Calculated properties

compound & symmetry & method & mean atomic volume [Å³ per atom] \\
\hline
PdCuSbSeS & Cmc21 & SevenNet-0 (machine-learned potential) & 20.6 \\